Simulation summary

## Y2AlSi2 (space group Immm)
r²SCAN results
minimum plasma frequency over all directions: 3.11 eV
maximum plasma frequency over all directions: 5.10 eV
rms Fermi velocity: 5.20 10⁵ m/s
resistivity × mean free path (ρλ): 17.7 10⁻¹⁶ Ω m²
ρ × λ (best axis): 11.8 10⁻¹⁶ Ω m²
ρλ along the worst axis: 26.1 10⁻¹⁶ Ω m²

## Ta2S3 (space group P-31m)
r2SCAN+rVV10 results
minimum plasma frequency over all directions: 1.47 eV
maximum plasma frequency over all directions: 2.72 eV
rms Fermi velocity: 4.00 10⁵ m/s
resistivity × mean free path (ρλ): 35.5 10⁻¹⁶ Ω m²
ρ × λ (best axis): 27.0 10⁻¹⁶ Ω m²
ρλ along the worst axis: 94.8 10⁻¹⁶ Ω m²

## Zr3Nb2GaAl3 (space group P6_3/mcm)
r²SCAN results
minimum plasma frequency over all directions: 2.12 eV
maximum plasma frequency over all directions: 3.29 eV
rms Fermi velocity: 2.52 10⁵ m/s
resistivity × mean free path (ρλ): 21.1 10⁻¹⁶ Ω m²
ρ × λ (best axis): 14.0 10⁻¹⁶ Ω m²
ρλ along the worst axis: 28.4 10⁻¹⁶ Ω m²

## Mo2NiRuP2 (space group P-62m)
r²SCAN results
minimum plasma frequency over all directions: 1.02 eV
maximum plasma frequency over all directions: 1.62 eV
rms Fermi velocity: 1.25 10⁵ m/s
resistivity × mean free path (ρλ): 32.8 10⁻¹⁶ Ω m²
ρ × λ (best axis): 26.0 10⁻¹⁶ Ω m²
ρλ along the worst axis: 68.7 10⁻¹⁶ Ω m²

## Dy2SiTe (space group R-3m)
r²SCAN results
minimum plasma frequency over all directions: 1.76 eV
maximum plasma frequency over all directions: 2.05 eV
rms Fermi velocity: 5.82 10⁵ m/s
resistivity × mean free path (ρλ): 75.6 10⁻¹⁶ Ω m²
ρ × λ (best axis): 70.0 10⁻¹⁶ Ω m²
ρλ along the worst axis: 90.2 10⁻¹⁶ Ω m²

## fluorite-type AuIn2
r²SCAN results
minimum plasma frequency over all directions: 7.64 eV
maximum plasma frequency over all directions: 7.64 eV
rms Fermi velocity: 12.66 10⁵ m/s
resistivity × mean free path (ρλ): 11.1 10⁻¹⁶ Ω m²
ρ × λ (best axis): 11.1 10⁻¹⁶ Ω m²
ρλ along the worst axis: 11.1 10⁻¹⁶ Ω m²

## Hf2IrGe (space group Pmc2_1)
r²SCAN results
minimum plasma frequency over all directions: 2.16 eV
maximum plasma frequency over all directions: 3.70 eV
rms Fermi velocity: 3.85 10⁵ m/s
resistivity × mean free path (ρλ): 26.6 10⁻¹⁶ Ω m²
ρ × λ (best axis): 16.7 10⁻¹⁶ Ω m²
ρλ along the worst axis: 39.1 10⁻¹⁶ Ω m²

## LaNi2Ga2 (space group I4/mmm)
r²SCAN results
minimum plasma frequency over all directions: 4.70 eV
maximum plasma frequency over all directions: 5.16 eV
rms Fermi velocity: 4.23 10⁵ m/s
resistivity × mean free path (ρλ): 9.7 10⁻¹⁶ Ω m²
ρ × λ (best axis): 9.5 10⁻¹⁶ Ω m²
ρλ along the worst axis: 9.8 10⁻¹⁶ Ω m²

## Ta3NiSe (space group P4/nmm)
r2SCAN+rVV10 results
minimum plasma frequency over all directions: 1.07 eV
maximum plasma frequency over all directions: 3.90 eV
rms Fermi velocity: 3.72 10⁵ m/s
resistivity × mean free path (ρλ): 18.5 10⁻¹⁶ Ω m²
ρ × λ (best axis): 12.9 10⁻¹⁶ Ω m²
ρλ along the worst axis: 152.1 10⁻¹⁶ Ω m²

## A-site-ordered perovskite CaCu3V4O12
r²SCAN results
minimum plasma frequency over all directions: 2.03 eV
maximum plasma frequency over all directions: 2.03 eV
rms Fermi velocity: 2.26 10⁵ m/s
resistivity × mean free path (ρλ): 30.9 10⁻¹⁶ Ω m²
ρ × λ (best axis): 30.9 10⁻¹⁶ Ω m²
ρλ along the worst axis: 30.9 10⁻¹⁶ Ω m²

## La2RhI2 (space group R-3m)
PBE results
minimum plasma frequency over all directions: 0.35 eV
maximum plasma frequency over all directions: 2.47 eV
rms Fermi velocity: 3.06 10⁵ m/s
resistivity × mean free path (ρλ): 36.9 10⁻¹⁶ Ω m²
ρ × λ (best axis): 24.9 10⁻¹⁶ Ω m²
majority-minus-minority spin polarisation of the current: 0.0 %

## Rh3TiTe6 (space group P-31c)
r²SCAN results
minimum plasma frequency over all directions: 1.79 eV
maximum plasma frequency over all directions: 2.05 eV
rms Fermi velocity: 2.72 10⁵ m/s
resistivity × mean free path (ρλ): 46.6 10⁻¹⁶ Ω m²
ρ × λ (best axis): 35.8 10⁻¹⁶ Ω m²
ρλ along the worst axis: 54.8 10⁻¹⁶ Ω m²